- amorphous indium gallium oxide with an atomic In:Ga ratio of 1:2, O atom (bonded to 3 Ga; 3.24 Å from the defect) at an O vacancy with one H 3.6 Å away (charge -1; as H on metal; the missing O was bonded to 1 In and 2 Ga; the metals nearest to the vacant site are In at 1.5 Å, Ga at 1.7 Å, In at 2.5 Å, Ga at 3.0 Å and Ga at 3.3 Å): LAK on r2SCAN geometries (remark: such values missed their lab check; a learned potential made the glass; metals trap two of the electrons, and in HSE06 such forms are almost never as stable as charge +1) oxygen-17 quadrupolar coupling C_Q 5.79 MHz